formula & symmetry & method & remark & mixing enthalpy with respect to R$\bar{3}$m K$_3$Cu$_3$As$_2$ and R$\bar{3}$m Cs$_3$Cu$_3$As$_2$ [meV/atom] \\
\hline
CsK$_2$Cu$_3$As$_2$ & R$\bar{3}$m & TM & - & -22.67 \\
Cs$_2$KCu$_3$As$_2$ & R$\bar{3}$m & r²SCAN & doubtful: the cell and its end members may not have kept one structure & 54.98 \\